Calculated properties

Calculations on a (001) film of Al3Fe4 (≈10-Å-thick layer, film plane {100} in the underlying cubic frame, outermost Al exchanged for In) with LDA yield a WF of 4.29 eV.
Calculations on the point defect Te(Cl) (2-fold site) in TaOCl2Br in C2/m, No. 12 (1-in-12 replacement) with optB88-vdW (remark: doubtful: it includes the strain energy of another functional's geometry) yield an energy of substitution of 2.93 eV.
Calculations on RuPdAs in F-43m with r²SCAN yield an a-axis length of 5.745 angstrom, a D_calc of 9.891 g/cc, a ⟨d_NN⟩ of 2.488 angstrom and a minimum interatomic distance of 2.488 angstrom.
Calculations on Sn2SrCs2Se4 in C2/m, No. 12 with HSE06 yield a theoretical E_g of 1.22 eV.
Calculations on Ag8SbAsP in C2 with r²SCAN+SOC (remark: doubtful: it includes the strain energy of another functional's geometry) yield an excess enthalpy over a mechanical mixture of C2/m Ag8SbP2 and C2/m Ag8SbAs2 of 2.429 meV atom⁻¹.
Calculations on InAl3As3Sb in Cm with LDA yield a harmonic average of the effective mass of holes over crystal directions of 0.146 mₑ.
Calculations on Mo11HfGe4 in C2, No. 5 (middle pair) with HSE06 (remark: doubtful: it includes the strain energy of another functional's geometry) yield a pair association energy (negative favors association) of 0.201 eV.
With rev-vdW-DF2, we obtain for BiAgSrSe3 in P2_1/m, No. 11 (remark: doubtful) a harmonic average of the effective mass of holes over crystal directions of 1.139 mₑ.